First-principles data

1. tetragonal Sr₂Ag₃Sn₄Ge [P4̄m2, no. 115]: r2SCAN formation energy from the elements -0.33 eV atom⁻¹
2. orthorhombic Hf₃Mn₄Ge₄ [Immm, no. 71]: r2SCAN formation energy from the elements -0.47 eV atom⁻¹
3. La3Rh2Ag2Si4 [Immm]: r2SCAN formation energy from the elements -0.83 eV atom⁻¹
4. orthorhombic ZrMn₂CP [Cmcm, no. 63]: r2SCAN formation energy from the elements -0.67 eV atom⁻¹
5. Tl2CdNp3O12 [C2/m]: r²SCAN+U formation energy from the elements -2.18 eV atom⁻¹
6. Sc6CoIr5 [Cmmm]: r2SCAN formation energy from the elements -1.01 eV atom⁻¹
7. orthorhombic Ta₇Nb₅ [Cmmm, no. 65]: r2SCAN formation energy from the elements 0.00 eV atom⁻¹
8. tetragonal zinc sulfate (ZnSO₄) [I4̄, no. 82]: r2SCAN formation energy from the elements -1.55 eV atom⁻¹ [measured: ZnSO4 (orthorhombic, Pnma): formation enthalpy -980 kJ/mol]
9. monoclinic Na₂AmS₃ [C2/m, no. 12]: r2SCAN formation energy from the elements -1.53 eV atom⁻¹
10. tetragonal Sn₃Te [P4/mmm, no. 123]: r²SCAN+rVV10 formation energy from the elements -0.07 eV atom⁻¹
11. orthorhombic YIrB₄ [Cmmm, no. 65]: r2SCAN formation energy from the elements -0.66 eV atom⁻¹
12. AgGeTe4 [P21/m]: r²SCAN+rVV10 formation energy from the elements 0.04 eV atom⁻¹
13. monoclinic Cs₃CdPu₂S₆ [C2/m, no. 12]: r²SCAN+rVV10 formation energy from the elements -1.63 eV atom⁻¹
14. orthorhombic YScNi₂Zn [Imm2, no. 44]: r2SCAN formation energy from the elements -0.44 eV atom⁻¹
15. monoclinic PaIBr₃ [C2/m, no. 12]: r²SCAN+rVV10 formation energy from the elements -1.48 eV atom⁻¹
16. tetragonal Co₂PdSi₂ [P4/mbm, no. 127]: r2SCAN formation energy from the elements -0.41 eV atom⁻¹
17. hexagonal Sr(SH)Br [P6₃mc, no. 186]: r²SCAN+rVV10 formation energy from the elements -1.56 eV atom⁻¹
18. triclinic C₁₆H₁₅N₂O₃P [P1̄, no. 2]: r²SCAN+rVV10 formation energy from the elements -0.25 eV atom⁻¹
19. monoclinic Rb₂Ac₂PaSe₆ [C2/m, no. 12]: r²SCAN+rVV10 formation energy from the elements -1.94 eV atom⁻¹
20. Tl3CuAu2Cl9 [P-3m1]: r²SCAN+rVV10 formation energy from the elements -0.83 eV atom⁻¹
21. NaP2 [C2/m]: r2SCAN formation energy from the elements -0.41 eV atom⁻¹
22. Mn6Ni16As7 [Fm-3m]: r2SCAN formation energy from the elements -0.30 eV atom⁻¹
23. ThCr2Si2-type SmCo₂P₂: r2SCAN formation energy from the elements -1.02 eV atom⁻¹
24. monoclinic Ba₂Sn₃S₈ [C2/m, no. 12]: r²SCAN+rVV10 formation energy from the elements -1.10 eV atom⁻¹
25. tetragonal MoRhPd [I4mm, no. 107]: r2SCAN formation energy from the elements -0.10 eV atom⁻¹
26. monoclinic EuCu(SeO₃)₂ [C2/c, no. 15]: r2SCAN formation energy from the elements -1.46 eV atom⁻¹
27. monoclinic Ba₃O₂Br₂ [C2/m, no. 12]: r²SCAN+rVV10 formation energy from the elements -2.74 eV atom⁻¹
28. trigonal Rh₂PtGa₂ [P3̄m1, no. 164]: r2SCAN formation energy from the elements -0.54 eV atom⁻¹
29. triclinic C₁₄H₁₃N₅OZn [P1̄, no. 2]: r²SCAN+rVV10 formation energy from the elements -0.05 eV atom⁻¹
30. ZnN2H4Te [P21]: r²SCAN+rVV10 formation energy from the elements -0.25 eV atom⁻¹
31. Ba3Pt4Ga2 [C2/m]: r2SCAN formation energy from the elements -0.87 eV atom⁻¹
32. Nb3PoCl7 [P63mc]: r²SCAN+rVV10 formation energy from the elements -1.48 eV atom⁻¹